Simulation summary

acid attack by aqueous H$_3$O⁺ on the silicon nitride model cluster Si(NH$_2$)$_3$-NH$_2$ with hydrolysis of its Si–N bond, 3 further explicit waters, etchant at 1 mol/L, associative path; PBE0-D3(BJ)/SMD//B3LYP-D4 (remark: this method missed its lab check; the change with temperature is unreliable; ωB97M-V's Si-N barriers are far below those from measured etch rates); common logarithm of the transition-state theory (TST) rate per bond per second in 1 molar etchant at 80 °C: 7.1; common logarithm of the transition-state theory (TST) rate per bond per second in 1 molar etchant at 160 °C: 8.4
amorphous Al$_2$O$_3$ film surface with an areal OH density of 7.2/nm², bis(ethylcyclopentadienyl)ruthenium adsorbed on a full inhibitor layer of ethanol (bound by EtOH + OH* → C2H5O* + H2O; 5.4 per nm²), less one molecule per cell,, 1.11 nm² cell; r2SCAN+rVV10 (remark: one patch of a glass that a learned potential made; the slab has a lower form); d(H_ads–Al_surf), shortest: 2.57 Å; Ru height of the precursor above the pristine layer's top heavy atom: 2.6 Å; net charge of the adsorbed molecule by Bader charge analysis: 0.00 e
Si(100)-(2×1), with one H on each dimer atom, etch step (*Si)2(*SiH)Si(CH3) + H2O(g) → (*Si)2Si(CH3)(OH) + *SiH2 (H2O breaking the Si-Si dimer bond), 1.18 nm² cell; r2SCAN+rVV10 (remark: not checked against measurements); energy change on adsorption of the intact reactant (negative if bound): -0.21 eV; energy of reaction (infinitely separated reactants to product): -0.71 eV
α-quartz silicon(IV) oxide, pair made of a B-on-Si substitution and a Mg-on-Si substitution, charge -1, C1 symmetry, local vibrational mode: the 2nd highest of 4; HSE06 at r2SCAN's lattice (remark: its lab check passed, but had no case like this); harmonic vibrational frequency: 1386 1/cm
freestanding (100)-oriented cubic Fm-3m ZrO$_2$ thin film with a thickness of 2 cation layers, bare, held to its symmetry; r2SCAN+rVV10 (remark: not checked against measurements; keeps its phase only while its symmetry is held); tensile (+) or compressive (−) surface stress along the cell's 5.08 Å axis: 4.94 N/m; in-plane surface stress normal to the 5.08 Å lattice vector (positive = tensile): 4.94 N/m; magnitude of the surface shear stress along the 5.08 Å cell edge: 0.02 N/m
elementary step *HI → *H + *I on Mo(110); harmonic transition-state theory on RPBE//rev-vdW-DF2 (remark: the saddle is mainly another motion than the bond's breaking); decadic logarithm of the forward rate coefficient in s⁻¹ at 200 °C: 12.1; decadic logarithm of the forward rate coefficient in s⁻¹ at 300 °C: 12.1; decadic logarithm of the forward rate coefficient in s⁻¹ at 400 °C: 12.2; log10 of the backward rate constant in site⁻¹ s⁻¹ at 300 °C and unit coverages: -8.0; common logarithm of the reaction probability per molecule striking the surface from the gas at 300 °C: -0.6
surface V_Ru on Ru$_2$Al$_3$(112) (Os$_2$Al$_3$ prototype, Al/Ru termination), ideal cut, lowest-energy termination; PBEsol + transition-state theory with r2SCAN vibrations (remark: the same calculation in r2SCAN missed its lab check on pure metals' adatoms; this ideal face wouldn't be stable in equilibrium; uses lower magnetic states in which it wasn't relaxed); log10 D$_{defect}$ (cm²/s) at 300 °C, ∥ [$\bar{1}$10]: -20.7
pair of neutral Li and Sc atoms in vacuum, lowest electronic state found; scalar-relativistic r2SCAN; relative energy E$_{rel}$ of the second-lowest vs. the lowest electronic configuration found at 1.8 Å: 0.70 eV; relative energy E$_{rel}$ of the second-lowest vs. the lowest electronic configuration found at 2 Å: 0.61 eV; relative energy E$_{rel}$ of the second-lowest vs. the lowest electronic configuration found at 2.2 Å: 0.41 eV; relative energy E$_{rel}$ of the second-lowest vs. the lowest electronic configuration found at 2.4 Å: 0.24 eV